With r²SCAN-D4//ωB97X-D3(BJ), we obtain for gaseous SiHEt (name: ethylhydridosilicon) (remark: not checked against measurements) a vertical ionization energy of 8.25 eV, an adiabatic ionization energy of 7.79 eV and an anion vertical detachment energy of 1.09 eV.

With transition-state theory on optB88-vdW//r²SCAN+rVV10, we obtain for the reaction [C4H9S]* + Mo(NtBu)2(NMe2)2 → NMe2* + [C4H9S]Mo(NtBu)2(NMe2) (Mo(NtBu)2(NMe2)2 = bis(tert-butylimido)bis(dimethylamido)molybdenum) at a full inhibitor layer of butanethiol (bound by BuSH → C4H9S* + ½ H2; 5.6 per nm²) on TiN(100) (clean surface) (at a gas pressure of 10 Pa, in a 1.78 nm² simulation cell) (remark: not checked against measurements; from a constrained structure, not a true saddle; the final products' energy is unknown; the reference layer relaxed to a lower form; with estimated vibrations) a log10 of the net rate per site in s⁻¹, ignoring competing reactions (150 °C) of -98.9, a log10 of the net rate per site in s⁻¹, ignoring competing reactions (250 °C) of -81.4 and a log10 of the net rate per site in s⁻¹, ignoring competing reactions (350 °C) of -69.5.

Calculations on the reaction TiI3* → TiI2* + I* on Al-terminated Al3Ti(110) with RPBE//rev-vdW-DF2 (remark: this method puts whole depositions too far uphill) yield a reaction energy (each species adsorbed separately) of 0.01 eV.

Calculations on polar orthorhombic (Pca21) Hf0.5Zr0.5O2 with Sn on 6.25% of the cation sites (stress-free, one quasi-random Hf15Zr15Sn2O64 cell, single domain, axis 1 the long one and 3 along the polarization as counted from fluorite) with PBEsol (remark: not checked against measurements) yield an elastic constant C11 of 347 GPa, an elastic constant C22 of 381 GPa, an elastic constant C33 of 369 GPa, an elastic constant C23 of 123 GPa, an elastic constant C13 of 99 GPa and an elastic constant C12 of 137 GPa.

With PBEsol, we obtain for tetragonal (P42/nmc) HfO2 co-doped with 3.12 at.% Lu and 3.12 at.% Nb (cation basis) (0 GPa, Hf30LuNbO64 quasirandom supercell, single configuration) (remark: not checked against measurements) a shortest edge of the pseudocubic cell of 5.047 Å, a middle edge of the pseudocubic cell of 5.051 Å and a longest edge of the pseudocubic cell of 5.172 Å.

With r²SCAN+rVV10, we obtain for a surface Ru atom (bonded to 2 H and 9 Ru, and to Br of the adsorbate; level with the adsorbate-free surface's top heavy atom; one of 3 alike) beside adsorbed atomic Br on Ru(0001) with one fcc-bound H atom per top-layer Ru atom (surface coverage 0.99 nm⁻²) (remark: a bond of the surface opens) a bond length Ru-H of 1.90 Å, a shortest bond length Ru-Ru of 2.61 Å, a longest bond length Ru-Ru of 2.75 Å and a bond length Ru-Br (to the adsorbate) of 2.62 Å.

Calculations on the gas-phase dissociative electron attachment e⁻ + InHMeCl → InHMe + Cl⁻ with ωB97M-V//ωB97X-D3(BJ) (remark: not checked against measurements) yield a thermochemical threshold energy at 0 K of 0.71 eV.

Calculations on B on Ga's site next to interstitial N in wurtzite GaN (space group P63mc) (charge +1, spin 1, about Cs symmetry, nucleus: Ga with 4 N at 1.90 to 1.96 Å, 2.74 Å from the atom with the most spin, mean of 2 alike) with HSE06 (remark: the isotropic part lacks core polarization) yield a principal ⁶⁹Ga hyperfine value (smallest in size) of 44.8 MHz, a principal ⁶⁹Ga hyperfine value (middle in size) of 45.0 MHz and a principal ⁶⁹Ga hyperfine value (largest in size) of 77.2 MHz.

With ωB97M-V//ωB97X-D3(BJ), we obtain for the gas-phase dissociation Ru(allyl)(cod)⁻ → Ru(allyl)⁻ + cod (cod: 1,5-cyclooctadiene) (remark: not checked against measurements; a ground state's spin is unsure; spin-contaminated; lacks the spin-orbit correction) a dissociation energy at 0 K of 3.79 eV.

Calculations on a 5-layer stack of MoS2 in AbA BcB AbA BcB CbC stacking (sites lettered from the bottom, anions in capitals) with LDA (remark: not checked against measurements; the LDA lacks long-range dispersion) yield an interlayer binding energy (per interface) of 12.66 meV/Å².

With PBEsol, we obtain for the tetragonal (P42/nmc) phase of ZrO2 doped with Al on 6.25% of cation sites, with 1.56% of the O sites vacant for charge compensation (εxx = εyy = -2% referred to the polar phase's (111) plane, this phase's own lowest-energy orientation, one SQS realization, Zr30Al2O63) (remark: the same calculation in r2SCAN+rVV10 missed its lab check) a mean static permittivity (at fixed strain) of 53.7, a static permittivity normal to the film (at fixed strain, with its fourfold axis at about 55° to the film's normal) of 75.0, a lowest principal static permittivity (at fixed strain) of 20.6, a middle principal static permittivity (at fixed strain) of 41.4 and a highest principal static permittivity (at fixed strain) of 99.2.

With r2SCAN, we obtain for a Ga atom (neighbours O at 1.82, 1.84, 1.85 and 1.87 Å; nearest metal Ga at 3.16 Å) in a-In–Ga–Zn–O with cation ratio In:Ga:Zn = 2:2:1 (pristine, quenched model 3) (remark: not checked against measurements; a learned potential made the glass) an initial-state Ga 1s binding-energy shift (relative to its element's mean in the defect-free film) of -0.16 eV.

Calculations on gaseous In(SiH3)2 (name: bis(silyl)indium) with ωB97M-V//ωB97X-D3(BJ) yield a change in the cation's energy on relaxing from the neutral's geometry of -0.90 eV and a change in the anion's energy on relaxing from the neutral's geometry of -0.66 eV.

Calculations on gaseous ReBr2⁺ (quintet, cation of: rhenium dibromide) with ωB97X-D3(BJ) yield a Hirshfeld charge on the Re atom of 0.72 e, a Hirshfeld charge on each Br atom of 0.14 e, a Hirshfeld spin population on the Re atom of 3.54 and a Hirshfeld spin population on each Br atom of 0.23.

Calculations on tetragonal HfO2 (P42/nmc) with cation sites 6.25% occupied by Si and O sites 1.56% vacant, uncompensated (0 GPa, Hf30Si2O63 quasirandom supercell, single configuration) with r²SCAN+rVV10 (remark: the tetragonal cell is distorted, and is tetragonal only on average) yield a mean Born effective charge of Si of 3.87 e, a mean Born effective charge of Hf of 5.16 e and a mean Born effective charge of O of -2.58 e.

Calculations on CaTl3 (space group Pm-3m) (structure optimized with r2SCAN) with r²SCAN + Boltzmann transport with a constant mean free path (remark: this method missed its lab check; the bands' parts of the mean Hall coefficient nearly cancel, so unequal scattering could change even its sign) yield an apparent carrier density from the size of the mean Hall coefficient at 295 K of 4.63 ×10²² cm⁻³ and a Hall mobility at 295 K per nm of mean free path of 1.33 cm²/(V s).